Crystal; Space group; Case; Theory; Remark; Result
Al1 Ba1 H1 Sn1(112̄0) surface; P3m1; film 11.4 angstroms in thickness; PBEsol; -; electron affinity χ 3.6 eV
Ag4 Cu4 S7 Se1 Ti2; Cm; long dopant–dopant distance; PBEsol; -; E_int of the pair (< 0 for attraction) -0.004 eV
Cd2 Hg2 S1 Se4 Zn1; Cm; -; MACE-MPA-0 (machine-learned potential); -; average volume per atom 28 Å^3/atom
Cs1 H1; P6₃/mmc; neutral vacancy on the cesium sublattice, 36-atom simulation cell, Cs-rich chemical potentials; LDA; doubtful: it includes the strain energy of another functional's geometry; formation energy E_f 3.0 eV
Al3 Mn1 Si2 Y3; P6̄2m; -; PBEsol; -; "density of electronic states g(E) within roughly 0.4 eV on either side of the Fermi level 0.518 states/eV per atom; degree of spin polarisation around E_F -44.01 %; largest atomic spin magnetic moment 2.114 μB; spin-orbit-induced magnetic anisotropy energy (positive for an easy axis) -0.032 meV per atom; magneto-crystalline anisotropy energy (MAE) per volume (positive values favour an easy axis) -0.273 MJ/m³; orbital moment of the most magnetic element 0.041 μB"
Cr1 Fr1 Se2; R3m; -; revTPSS; -; effective mass of electrons 0.41 m_0
IrRhZnSi; F-43m; (110) surface, 10.4 Å film; BEEF-vdW; -; vacuum work function 5.2 eV
Cl1 Cu6 O8 Y1; Fm3̄m; neutral native yttrium interstitial, supercell size: 32 atoms; r2SCAN; -; maximum atomic displacement in the host lattice 1.859 Å
Ag4 Ga1 Mg4 Zn7; C2; long dopant–dopant distance; r2SCAN; doubtful: the cell, or its vacuum, may be too small for this result; E_int of the pair (< 0 for attraction) 0.028 eV
Al1 Cu2 Zr5(100) surface; I4/mmm; film 10.7 angstroms in thickness; PET-MAD-S 1.6 (machine-learned potential); -; specific surface energy 1.8 J/m2
Ti₂AlC MAX phase; P6₃/mmc; manganese-for-aluminum substitution, 25% Mn doping; PBEsol; -; "density of electronic states g(E) within roughly 0.4 eV on either side of the Fermi level 0.505 states/eV per atom; degree of spin polarisation around E_F -0.77 %; total magnetic moment per cell 2.563 μB; largest atomic spin magnetic moment 3.005 μB"
Al2 Nb1 Ni1; P4/mmm; cadmium-for-aluminum substitution, 1-in-16 replacement; LDA; doubtful: it includes the strain energy of another functional's geometry; substitutional energy 1.3 eV
CaMgGe; Pnma; (001) surface, 16.6 Å film; HSEsol+SOC; -; electron affinity χ 2.3 eV
Fe6IrGa; R-3m; neutral Fe-on-Ga antisite, 32-atom cell, from the pure elements; PBEsol; -; formation energy E_f 0.5 eV
InGeTe3; P21/m; (010) surface, 10.6 Å film; HSE06; -; vacuum work function 5.2 eV
ordered GaTe₀.₂₅S₀.₇₅; Cm; 2D slab, number of layers: 1; r2SCAN+D3(BJ); doubtful; electron affinity χ 3.5 eV
Ba1 Bi4 Mg2 Sr1(100) surface; I4mm; film 4.6 angstroms in thickness; HSE06; -; calculated E_gap 0.8 eV
Ba5 Cd4 Pd4 Sr1; C2/m; -; r2SCAN; -; "mean Ba–neighbor distance (7 nearest neighbors) 3.444 Å; mean Sr–neighbor distance (7 nearest neighbors) 3.554 Å"
Bi1 Cs1 O2; C2/c; -; HISS; -; "calculated largest energy gap near the Fermi level 3.849 eV; calculated occupied-unoccupied gap 3.849 eV"
ordered AlAs₀.₅Sb₀.₅; Cm; bismuth-for-antimony substitution (site 1 of 3), 1-in-8 replacement; PBEsol; -; substitutional energy 0.4 eV
hexagonal Gd2O3; P-3m1; (11-20) surface, 5.6 Å film; rigid-ion Morse (force field); -; specific surface energy 1.3 J/m2
LaPd9In2; P4/mmm; -; r2SCAN+SOC; -; density of electronic states g(E) within roughly 0.4 eV on either side of the Fermi level 0.598 states/eV per atom
Cd3Hg4Te7; Cm; -; HSE06; -; "calculated largest energy gap near the Fermi level 0.514 eV; calculated occupied-unoccupied gap 0.514 eV"
ordered PtS₀.₅Se₁.₅; P3m1; neutral native sulfur interstitial, supercell size: 24 atoms; r2SCAN+D3(BJ); -; maximum atomic displacement in the host lattice 1.176 Å
Hf2 O8 Ti1 W1(010) surface; Immm; film 10.0 angstroms in thickness; r2SCAN; -; density of electronic states g(E) within roughly 0.2 eV on either side of the Fermi level 0.138 states/eV per atom
Ge1 Pt1 Ru3 Si3; P4mm; -; PBEsol; -; average volume per atom 13 Å^3/atom
GaBNP; P3m1; (11-20) surface, 4.8 Å film; HSE12s+SOC; -; electron affinity χ 3.9 eV
Cd1 Hg1 Mg2 Se4; Cm; -; HSE06; -; average volume per atom 28 Å^3/atom
Ag6 Pt5; -; slab cut parallel to the (100) plane, film thickness ~9 Å, {211}-oriented with respect to the parent cubic axes; HSE03; doubtful; vacuum work function 5.2 eV
Sr3Pt7Zn2; C2/m; In substituting for Zn, 1 in 6; HSE06; -; substitutional energy 0.3 eV
Ir1 O4 Rb4(010) surface; C2/m; film 12.9 angstroms in thickness; HSE06; -; electron affinity χ 2.2 eV
As1 Cd2 Mg2 Te7 Zn4; Cm; long dopant–dopant distance; HSE06; doubtful: it includes the strain energy of another functional's geometry; E_int of the pair (< 0 for attraction) -0.076 eV